Simulation summary

Formula	Space group	Case	Functional	Remark	Result
hexagonal magnesium platinum oxide (MgPtO₃)	P6₃22, No. 182	-	TASK	-	hole effective mass (harmonic mean over directions) 2.525 m0
monoclinic Fe-Co-Pd compound Fe₁₀CoPd	C2/m, No. 12	uniaxially strained by +2% along [010], zero transverse strain	r2SCAN	-	mean nearest-neighbour distance 2.480 Å; smallest first-neighbour distance of iron 2.452 Å; largest Fe–ligand distance in the first coordination shell 3.039 Å
tetragonal barium lead sulfide (Ba₃PbS₄)	P4/mmm, No. 123	-	r2SCAN	-	CBM effective mass 0.27 m0
tetragonal zinc tungsten nitride (Zn₃WN₄)	I-42m, No. 121	-	HSE12s	-	average volume per atom 12.2 Å^3/atom
orthorhombic Ti-Ir compound TiIr	Pmma, No. 51	-	PBEsol	-	formation energy per atom -0.84 eV per atom
TeAsI	Pm	Pm order with 67% unlike pairs	rev-vdW-DF2	-	computed band gap 0.56 eV
tetragonal Mn-Au-Al compound MnAu₅Al	P4/mmm, No. 123	-	r2SCAN	-	average volume per atom 17.7 Å^3/atom
hexagonal YI₃ (yttrium iodide)	P6₃/m, No. 176	-	PBEsol	without LO-TO splitting	highest optical phonon frequency at Γ 176 cm-1